Computed values

r2SCAN gives Sr₃LaFe₄O₁₂ in No. 229 a unit-cell parameter a of 7.684 Å.
r2SCAN predicts that a (110)-oriented surface of VMo in No. 227 (t_film = 4.3 Å) has a mean nearest-neighbor separation of 2.452 Å, a slab thickness d between the centres of the outermost atoms of 2.035 Å and a shortest interatomic distance d_min of 2.428 Å.